Calculated properties

## B2 MgTl (space group Pm-3m), r2SCAN structure
r2SCAN + Boltzmann transport with a constant mean free path results
remark: not checked against measurements
orbital contribution to the transverse MR ratio (3-axis avg., B·λ = 100 T·nm): 1.7 %
orbital contribution to the transverse MR ratio (3-axis avg., B·λ = 1000 T·nm): 40 %
longitudinal orbital MR (three-axis average, field × mean free path = 100 T nm): 0.77 %
longitudinal orbital MR (three-axis average, field × mean free path = 1000 T nm): 14 %

## HfAuGa (space group P-6m2), r2SCAN structure
r2SCAN + Boltzmann transport with a constant mean free path results
remark: not checked against measurements
orbital contribution to the transverse MR ratio (3-axis avg., B·λ = 100 T·nm): 0.73 %
orbital contribution to the transverse MR ratio (3-axis avg., B·λ = 1000 T·nm): 40 %
longitudinal orbital MR (three-axis average, field × mean free path = 100 T nm): 0.29 %
longitudinal orbital MR (three-axis average, field × mean free path = 1000 T nm): 12 %

## gamma-molybdenum monocarbide (space group P-6m2), relaxed using the r2SCAN functional
HSE06 + Boltzmann transport with a constant mean free path results
remark: not checked against measurements
orbital contribution to the transverse MR ratio (3-axis avg., B·λ = 100 T·nm): 0.40 %
orbital contribution to the transverse MR ratio (3-axis avg., B·λ = 1000 T·nm): 28 %
longitudinal orbital MR (three-axis average, field × mean free path = 100 T nm): 0.019 %
longitudinal orbital MR (three-axis average, field × mean free path = 1000 T nm): 0.57 %

## C15 LaOs2 (space group Fd-3m), r2SCAN structure
LAK + Boltzmann transport with a constant mean free path results
remark: not checked against measurements
orbital contribution to the transverse MR ratio (3-axis avg., B·λ = 100 T·nm): 1.6 %
orbital contribution to the transverse MR ratio (3-axis avg., B·λ = 1000 T·nm): 31 %
longitudinal orbital MR (three-axis average, field × mean free path = 100 T nm): 1.1 %
longitudinal orbital MR (three-axis average, field × mean free path = 1000 T nm): 27 %

## Ba2BiSb2 (space group Immm), r2SCAN structure, axes a < b < c
r2SCAN + SOC + Boltzmann transport with a constant mean free path results
remark: not checked against measurements; without dispersion, so weakly bound layers or chains may lie too far apart
orbital contribution to the transverse MR ratio (3-axis avg., B·λ = 100 T·nm): 0.72 %
orbital contribution to the transverse MR ratio (3-axis avg., B·λ = 1000 T·nm): 23 %
longitudinal orbital MR (three-axis average, field × mean free path = 100 T nm): 0.44 %
longitudinal orbital MR (three-axis average, field × mean free path = 1000 T nm): 11 %

## Sc4Rh7Ge6 (space group Im-3m), relaxed using the r2SCAN functional
HSE06 + Boltzmann transport with a constant mean free path results
remark: not checked against measurements
orbital contribution to the transverse MR ratio (3-axis avg., B·λ = 100 T·nm): 2.1 %
orbital contribution to the transverse MR ratio (3-axis avg., B·λ = 1000 T·nm): 46 %
longitudinal orbital MR (three-axis average, field × mean free path = 100 T nm): 1.2 %
longitudinal orbital MR (three-axis average, field × mean free path = 1000 T nm): 19 %

## CsCl-type TiRe, relaxed using the r2SCAN functional
r2SCAN + Boltzmann transport with a constant mean free path results
remark: not checked against measurements
orbital contribution to the transverse MR ratio (3-axis avg., B·λ = 100 T·nm): 0.32 %
orbital contribution to the transverse MR ratio (3-axis avg., B·λ = 1000 T·nm): 11 %
longitudinal orbital MR (three-axis average, field × mean free path = 100 T nm): 0.079 %
longitudinal orbital MR (three-axis average, field × mean free path = 1000 T nm): 1.9 %

## Nb3Si2 (space group P4/mbm), relaxed using the r2SCAN functional
r2SCAN + SOC + Boltzmann transport with a constant mean free path results
remark: not checked against measurements
orbital contribution to the transverse MR ratio (3-axis avg., B·λ = 100 T·nm): 2.5 %
orbital contribution to the transverse MR ratio (3-axis avg., B·λ = 1000 T·nm): 49 %
longitudinal orbital MR (three-axis average, field × mean free path = 100 T nm): 0.70 %
longitudinal orbital MR (three-axis average, field × mean free path = 1000 T nm): 9.2 %

## I (elemental iodine) (space group Immm), crystal structure from r²SCAN, cell edges a, b, c in order of increasing length
PBEsol + Boltzmann transport with a constant mean free path results
remark: not checked against measurements; without dispersion, so weakly bound layers or chains may lie too far apart; the lattice has imaginary phonons at 295 K in one or more functionals
orbital contribution to the transverse MR ratio (3-axis avg., B·λ = 100 T·nm): 0.28 %
orbital contribution to the transverse MR ratio (3-axis avg., B·λ = 1000 T·nm): 12 %
longitudinal orbital MR (three-axis average, field × mean free path = 100 T nm): 0.33 %
longitudinal orbital MR (three-axis average, field × mean free path = 1000 T nm): 8.5 %

## Li2Ni12P7 (space group P-6), relaxed using the r2SCAN functional
r2SCAN + Boltzmann transport with a constant mean free path results
remark: not checked against measurements
orbital contribution to the transverse MR ratio (3-axis avg., B·λ = 100 T·nm): 2.2 %
orbital contribution to the transverse MR ratio (3-axis avg., B·λ = 1000 T·nm): 66 %
longitudinal orbital MR (three-axis average, field × mean free path = 100 T nm): 1.1 %
longitudinal orbital MR (three-axis average, field × mean free path = 1000 T nm): 23 %

## LuB4 (lutetium tetraboride) (space group P4/mbm), relaxed using the r2SCAN functional
PBEsol + Boltzmann transport with a constant mean free path results
remark: not checked against measurements
orbital contribution to the transverse MR ratio (3-axis avg., B·λ = 100 T·nm): 3.4 %
orbital contribution to the transverse MR ratio (3-axis avg., B·λ = 1000 T·nm): 98 %
longitudinal orbital MR (three-axis average, field × mean free path = 100 T nm): 1.6 %
longitudinal orbital MR (three-axis average, field × mean free path = 1000 T nm): 26 %

## NbNiAs (space group Pnma), geometry optimized at the r²SCAN level, axis convention b < a < c
r2SCAN + SOC + Boltzmann transport with a constant mean free path results
remark: not checked against measurements
orbital contribution to the transverse MR ratio (3-axis avg., B·λ = 100 T·nm): 8.0 %
orbital contribution to the transverse MR ratio (3-axis avg., B·λ = 1000 T·nm): 210 %
longitudinal orbital MR (three-axis average, field × mean free path = 100 T nm): 3.4 %
longitudinal orbital MR (three-axis average, field × mean free path = 1000 T nm): 34 %

## Hg3Tl (space group Pm-3m), relaxed using the r2SCAN functional
r2SCAN + SOC + Boltzmann transport with a constant mean free path results
remark: not checked against measurements
orbital contribution to the transverse MR ratio (3-axis avg., B·λ = 100 T·nm): 1.4 %
orbital contribution to the transverse MR ratio (3-axis avg., B·λ = 1000 T·nm): 28 %
longitudinal orbital MR (three-axis average, field × mean free path = 100 T nm): 1.0 %
longitudinal orbital MR (three-axis average, field × mean free path = 1000 T nm): 15 %

## Bi2Nb3S6 (space group P6_3/mcm), relaxed using the r2SCAN functional
r2SCAN + Boltzmann transport with a constant mean free path results
remark: not checked against measurements
orbital contribution to the transverse MR ratio (3-axis avg., B·λ = 100 T·nm): 0.99 %
orbital contribution to the transverse MR ratio (3-axis avg., B·λ = 1000 T·nm): 25 %
longitudinal orbital MR (three-axis average, field × mean free path = 100 T nm): 0.14 %
longitudinal orbital MR (three-axis average, field × mean free path = 1000 T nm): 2.2 %

## BaPdSi3 (space group I4mm), relaxed using the r2SCAN functional
HSE06 + Boltzmann transport with a constant mean free path results
remark: not checked against measurements
orbital contribution to the transverse MR ratio (3-axis avg., B·λ = 100 T·nm): 1.2 %
orbital contribution to the transverse MR ratio (3-axis avg., B·λ = 1000 T·nm): 36 %
longitudinal orbital MR (three-axis average, field × mean free path = 100 T nm): 0.64 %
longitudinal orbital MR (three-axis average, field × mean free path = 1000 T nm): 15 %

## LiYCu2P2 (space group P-3m1), relaxed using the r2SCAN functional
PBEsol + Boltzmann transport with a constant mean free path results
remark: not checked against measurements
orbital contribution to the transverse MR ratio (3-axis avg., B·λ = 100 T·nm): 2.3 %
orbital contribution to the transverse MR ratio (3-axis avg., B·λ = 1000 T·nm): 89 %
longitudinal orbital MR (three-axis average, field × mean free path = 100 T nm): 0.95 %
longitudinal orbital MR (three-axis average, field × mean free path = 1000 T nm): 27 %

## SrHg2In2 (space group I4/mmm), relaxed using the r2SCAN functional
PBEsol + Boltzmann transport with a constant mean free path results
remark: not checked against measurements
orbital contribution to the transverse MR ratio (3-axis avg., B·λ = 100 T·nm): 2.2 %
orbital contribution to the transverse MR ratio (3-axis avg., B·λ = 1000 T·nm): 55 %
longitudinal orbital MR (three-axis average, field × mean free path = 100 T nm): 0.81 %
longitudinal orbital MR (three-axis average, field × mean free path = 1000 T nm): 14 %

## Pt2Al (space group Pmma), r²SCAN geometry, b < c < a setting
r2SCAN + SOC + Boltzmann transport with a constant mean free path results
remark: not checked against measurements
orbital contribution to the transverse MR ratio (3-axis avg., B·λ = 100 T·nm): 3.9 %
orbital contribution to the transverse MR ratio (3-axis avg., B·λ = 1000 T·nm): 120 %
longitudinal orbital MR (three-axis average, field × mean free path = 100 T nm): 0.89 %
longitudinal orbital MR (three-axis average, field × mean free path = 1000 T nm): 14 %

## PdBi (space group Cmc2_1), geometry optimized at the r²SCAN level, axis convention b < a < c
r2SCAN + Boltzmann transport with a constant mean free path results
remark: not checked against measurements
orbital contribution to the transverse MR ratio (3-axis avg., B·λ = 100 T·nm): 2.7 %
orbital contribution to the transverse MR ratio (3-axis avg., B·λ = 1000 T·nm): 54 %
longitudinal orbital MR (three-axis average, field × mean free path = 100 T nm): 1.1 %
longitudinal orbital MR (three-axis average, field × mean free path = 1000 T nm): 16 %

## Ti2GeC MAX phase (space group P6_3/mmc), relaxed using the r2SCAN functional
HSE06 + Boltzmann transport with a constant mean free path results
remark: not checked against measurements
orbital contribution to the transverse MR ratio (3-axis avg., B·λ = 100 T·nm): 0.73 %
orbital contribution to the transverse MR ratio (3-axis avg., B·λ = 1000 T·nm): 21 %
longitudinal orbital MR (three-axis average, field × mean free path = 100 T nm): 0.24 %
longitudinal orbital MR (three-axis average, field × mean free path = 1000 T nm): 5.8 %

## Ca3Al2Ge2 (space group Immm), crystal structure from r²SCAN, cell edges a, b, c in order of increasing length
PBEsol + Boltzmann transport with a constant mean free path results
remark: not checked against measurements
orbital contribution to the transverse MR ratio (3-axis avg., B·λ = 100 T·nm): 0.88 %
orbital contribution to the transverse MR ratio (3-axis avg., B·λ = 1000 T·nm): 32 %
longitudinal orbital MR (three-axis average, field × mean free path = 100 T nm): 0.57 %
longitudinal orbital MR (three-axis average, field × mean free path = 1000 T nm): 17 %

## CaIrSn2 (space group Cmcm), r2SCAN structure, axes a < c < b
r2SCAN + SOC + Boltzmann transport with a constant mean free path results
remark: not checked against measurements
orbital contribution to the transverse MR ratio (3-axis avg., B·λ = 100 T·nm): 1.7 %
orbital contribution to the transverse MR ratio (3-axis avg., B·λ = 1000 T·nm): 42 %
longitudinal orbital MR (three-axis average, field × mean free path = 100 T nm): 0.37 %
longitudinal orbital MR (three-axis average, field × mean free path = 1000 T nm): 8.1 %

## Hf3AlN (space group Cmcm), crystal structure from r2SCAN, cell edges a, c, b in order of increasing length
r2SCAN + SOC + Boltzmann transport with a constant mean free path results
remark: not checked against measurements
orbital contribution to the transverse MR ratio (3-axis avg., B·λ = 100 T·nm): 1.7 %
orbital contribution to the transverse MR ratio (3-axis avg., B·λ = 1000 T·nm): 56 %
longitudinal orbital MR (three-axis average, field × mean free path = 100 T nm): 0.63 %
longitudinal orbital MR (three-axis average, field × mean free path = 1000 T nm): 15 %

## parkerite-type Rh3Bi2S2, crystal structure from r²SCAN, lattice constants ordered c < b < a
LAK + Boltzmann transport with a constant mean free path results
remark: not checked against measurements
orbital contribution to the transverse MR ratio (3-axis avg., B·λ = 100 T·nm): 1.3 %
orbital contribution to the transverse MR ratio (3-axis avg., B·λ = 1000 T·nm): 44 %
longitudinal orbital MR (three-axis average, field × mean free path = 100 T nm): 0.48 %
longitudinal orbital MR (three-axis average, field × mean free path = 1000 T nm): 12 %